CdSnAsP in I212121, #24 by DFT-r2SCAN => average volume per atom 26.9 A^3/atom
PtInF6 in P-1, #2, neutral indium-site vacancy, 32-atom cell by DFT-PBEsol => average DOS within approximately ±0.4 eV of the Fermi level 0.200 states/eV per atom
Pd2AuAgSn4 in P2/m, #10, neutral tin-site vacancy (next to 2 Ag, 1 Au and 3 Pd), 32-atom cell by r²SCAN+SOC => average DOS within approximately ±0.4 eV of the Fermi level 0.398 states/eV per atom
HfTa2MoC3 in R3m, #160 by DFT-PBEsol => average DOS within approximately ±0.4 eV of the Fermi level 0.315 states/eV per atom